DFT results

monoclinic (P21/c) HfO2 with Si on 6.25% of the cation sites, clamped to the polar phase's (111) plane at -1% biaxial strain, in its own lowest orientation, one quasi-random Hf30Si2O64 cell
functional: r2SCAN+rVV10
remark: the monoclinic phase is strongly distorted
Bader charge of Si (average): 3.30 e
Bader charge of Hf (average): 2.73 e
Bader charge of O (average): -1.38 e

tetragonal polymorph of ZrO2 (P42/nmc) with silicon replacing 6.25% of the host cations, clamped to the polar phase's (001) plane at 0% biaxial strain, in its own lowest orientation, one quasi-random Zr30Si2O64 cell
functional: r2SCAN+rVV10
remark: the tetragonal cell is distorted, and is tetragonal only on average
Bader charge of Si (average): 3.31 e
Bader charge of Zr (average): 2.69 e
Bader charge of O (average): -1.37 e

Si-doped t-ZrO2 (P42/nmc) with 6.25% cation substitution and 3.12% of O sites vacant, the vacancies left uncompensated, stress-free, one quasi-random Zr30Si2O62 cell
functional: r2SCAN+rVV10
Bader charge of Si (average): 3.30 e
Bader charge of Zr (average): 2.62 e
Bader charge of O (average): -1.37 e

tetragonal polymorph of Hf0.5Zr0.5O2 (P42/nmc) with silicon replacing 6.25% of the host cations, clamped to the polar phase's (001) plane at 0% biaxial strain, in its own lowest orientation, one quasi-random Hf15Zr15Si2O64 cell
functional: r2SCAN+rVV10
remark: the tetragonal cell is distorted, and is tetragonal only on average
Bader charge of Si (average): 3.31 e
Bader charge of Hf (average): 2.73 e
Bader charge of Zr (average): 2.70 e
Bader charge of O (average): -1.37 e

antipolar orthorhombic (Pbca) HfO2 with Si on 12.5% of the cation sites, with the dopants filling adjacent cation planes in turn, normal to the polar phase's c axis, stress-free, Hf28Si4O64 cell
functional: r2SCAN+rVV10
Bader charge of Si (average): 3.30 e
Bader charge of Hf (average): 2.73 e
Bader charge of O (average): -1.40 e

Si-doped t-HfO2 (P42/nmc) with 3.12% cation substitution and 3.12% of O sites vacant, the vacancies left uncompensated, stress-free, one quasi-random Hf31SiO62 cell
functional: r2SCAN+rVV10
Bader charge of Si (average): 3.30 e
Bader charge of Hf (average): 2.66 e
Bader charge of O (average): -1.38 e